First-principles data

According to rev-vdW-DF2, the band of the antisymmetric Ta-O stretch of OH bonded to Ta (mixed with the bend of OH bonded to Ta; one mode per cell) at the reacting site before the step Ta-O-H* + HfCl4 → Ta-O-HfCl3* + HCl (earlier: TaCl5 binds at O-H and loses Cl as HCl, then H2O replaces the grafted group's Cl with OH, releasing HCl (four times)) on α-cristobalite SiO2(101) with 4.9 single silanols per nm² (1.6 nm² cell) (remark: not checked against measurements) has an infrared intensity (per cell, field normal to the surface) of 25 km/mol.

At the PBEsol level, the band of the Si-Si stretch of SiH2 bonded to two Si (mixed with the Si-Si stretch of SiH3 bonded to Si; one mode per cell) at the reacting site after the step Si2H6(g) → Si2H5* + H* (at two neighbouring top atoms (bare Si and bare Si)) on otherwise H-passivated (111) surface of Si (simulation cell of 1.2 nm²) (remark: not checked against measurements; the product may have lower forms; rough, from few k-points) shows an infrared intensity (per cell, summed over both in-plane directions) of 3.9 km/mol.